## zinc tin trioxide (C2/m, #12)
DFT-LDA results
electron band mass: 0.22 m0

## Zn2SeTe (P-4m2)
DFT (PBE) results
calculated widest DOS gap near the Fermi level E_F: 1.075 eV
calculated HOMO-LUMO energy gap ΔE_HL: 1.075 eV
observed: ZnSe0.5Te0.5 (alloy, F-43m): band gap 2.3 eV

## TaWGe2Si2 (Amm2, #38), (010)-oriented surface, 4.6 Å thick film
DFT (PBEsol) results
work function φ: 4.55 eV

## PdTeSe (P3m1), neutral Pd interstitial, 27-atom cell, from the pure elements
DFT (PBEsol) results
defect formation energy: 0.54 eV